Computed values

Crystal & Symmetry & Case & Functional & Bulk modulus [GPa] \\
\hline
TiFeGa & I4mm & same cell size and shape as VFeGa & DFT-r2SCAN & 237 \\